cubic CuIr7 (space group Fm-3m, No. 225) (on the lattice of Pt7Cu) was studied in HSE (remark: doubtful), where its N(E) within ~0.2 eV of E_F equals 0.748 states/eV per atom.
orthorhombic AlLaO3 (space group Imma, No. 74) (on the lattice of YAlO3) was studied in r2SCAN+D3(BJ)-ATM (remark: without LO-TO splitting), where its maximum zone-center phonon frequency (no LO-TO splitting) equals 867 cm⁻¹.
K2TeO4 (space group I-42m) was studied in r2SCAN+D3(BJ)-ATM, where its electron effective mass equals 0.77 m₀.
FeAlO4 (space group P21/c) (on the lattice of RuAlO4) was studied in GGA-PBEsol, where its net magnetization equals 0.5 μB/atom.
Within DFT-LDA, rhombohedral AuBa2N (space group R3m, No. 160) is found to have a formation enthalpy of -0.8 eV/atom.
Within PBEsol+DMFT, cubic PdIrYLa (space group F-43m, No. 216) is found to have a largest long-lived d-shell local moment in the paramagnetic state of 0.000 μ_B, a largest instantaneous d-shell magnetic moment of 0.723 μ_B and a m*/m_band of 1.004.
orthorhombic Ru4Sc2BCSi2 (space group Amm2, No. 38) (on the lattice of Sc2Co4BCSi2) was studied in vdW-DF3-opt2, where its N(E) within ~0.2 eV of E_F equals 0.536 states/eV per atom.
Within GGA-PBEsol, monoclinic In3Hg2CdSb3Te3 (space group Cm, No. 8) is found to have an isotropic shear modulus μ (Hill approximation) of 17.21 GPa, a Young's modulus E in the Hill approximation of 45.37 GPa, a Hill-averaged Poisson ratio of 0.318, a longitudinal acoustic velocity (polycrystalline average) of 3.167 km s⁻¹, a polycrystalline transverse sound velocity of 1.636 km s⁻¹ and a Debye temperature derived from elastic moduli of 167.4 K.
monoclinic MgSiPAs (space group Cc, No. 9) was studied in rMS-RPBEl, where its mean atomic volume equals 23 Å^3/atom.
Within TASK, rhombohedral RhYH6 (space group R-3m, No. 166) is found to have an electron effective mass of 0.51 m₀.
Within GGA-PBEsol, Zn8SeTe7 (space group P-4m2) is found to have a B_0 of 52 GPa.
Cs2TeS2 (space group Cmc21) was studied in HISS, where its B_0 equals 14 GPa.
Within GGA-PBEsol, triclinic ordered SbTeSe0.5S0.5 (space group P-1, No. 2) is found to have an isotropic shear modulus μ (Hill approximation) of 11.61 GPa, a Young's modulus E in the Hill approximation of 29.71 GPa, a Γ-point frequency of the computational cell's topmost phonon branch of 304.2 cm⁻¹, an energy relative to the composition-weighted average of SbTeSe and SbTeS in their C2/m forms of 2.256 meV per atom, a Hill-averaged Poisson ratio of 0.279 and a longitudinal acoustic velocity (polycrystalline average) of 2.536 km s⁻¹.
Within r²SCAN, LaPdMnGe2 (space group I-4m2) (remark: without LO-TO splitting) is found to have a maximum zone-center phonon frequency (no LO-TO splitting) of 224 cm⁻¹.
Within GGA-PBEsol, Mo2AuC (space group R-3m) (on the lattice of Nb2AuC) is found to have a ρ_0λ within the basal plane of 10.68 10⁻¹⁶ Ω m² and a ρλ figure of merit for c-axis transport of 8.907 10⁻¹⁶ Ω m².
Within HSE, tetragonal Al2CuAuSe4 (space group I-4, No. 82) (+1.12% shear strain between [100] and [001]) is found to have a lowest zone-centre optic mode frequency (negative when imaginary) of 25.36 cm⁻¹.
TaVPt2Al2 (space group P-4m2) was studied in vdW-DF3-opt2 (remark: without LO-TO splitting), where its maximum zone-center phonon frequency (no LO-TO splitting) equals 335 cm⁻¹.
Within TASK, orthorhombic AgNaTe (space group Cmme, No. 67) is found to have a calculated E_gap of 3.3 eV.
LiNO3 (space group R-3c) was studied in TASK, where its calculated E_gap equals 4.2 eV.
Within GGA-PBEsol, TiSn3S6Se2 (space group R-3m) is found to have a lowest zone-centre optic mode frequency (negative when imaginary) of -35.73 cm⁻¹.
monoclinic Nb2BaO6 (space group C2/m, No. 12) was studied in mBJ (remark: doubtful), where its orientationally averaged effective hole mass (harmonic average) equals 1.924 m₀.
Within GGA-PBEsol, rhombohedral ordered In0.6Al0.4P0.8Sb0.2 (space group R3m, No. 160) (on the lattice of In3Ga2P4Sb) is found to have a N(E) within ~0.2 eV of E_F of 0.082 states/eV per atom.
Hf5S3Se5Te2 (space group P3m1) was studied in SOGGA (remark: doubtful: it includes the strain energy of another functional's geometry), where its formation enthalpy equals -1.3 eV/atom.
monoclinic Tl2HSeBr (space group P21/m, No. 11) was studied in GGA-PBEsol (remark: doubtful), where its electron effective mass equals 0.25 m₀.